Simulation summary

* uncharged 180° domain wall in an SnS-type monolayer of SnSe, at -2% strain along the armchair axis with the other axis held, started on a row with an upper metal, two walls per 10 cells: r²SCAN+rVV10 (remark: not checked against measurements; the wall may be at a saddle, and functionals differ widely) domain wall energy (negative if stripe domains are favored) 31.72 meV/Å, wall width (from the steepest gradient between rows) 10.30 Å, ratio of the peak polar displacement between domain walls to that of the monodomain layer 0.95
* uncharged 180° domain wall in a CuInP2S6-type monolayer of CuInP2S6, at +4% biaxial strain, started between two rows of mobile ions, two walls per 2 cells: DFT-LDA (remark: not checked against measurements; the wall may be at a saddle, and functionals differ widely) domain wall energy (negative if stripe domains are favored) -12.02 meV/Å, ratio of the peak polar displacement between domain walls to that of the monodomain layer 1.03
* uncharged 180° domain wall in an NbOI2-type monolayer of NbOBr2, at +2% strain along the metal-oxygen chain axis with the other axis held, started within a pair of chains, two walls per 4 cells: DFT-LDA (remark: not checked against measurements; the wall may be at a saddle, and functionals differ widely) domain wall energy (negative if stripe domains are favored) 0.88 meV/Å, wall width (from the steepest gradient between rows) 3.1 Å, ratio of the peak polar displacement between domain walls to that of the monodomain layer 1
* uncharged 180° domain wall in an SnS-type monolayer of GeS, started on a row with an upper metal, two walls per 6 cells: DFT (PBEsol) (remark: not checked against measurements; the wall may be at a saddle, and functionals differ widely) domain wall energy (negative if stripe domains are favored) 60.88 meV/Å, ratio of the peak polar displacement between domain walls to that of the monodomain layer 0.89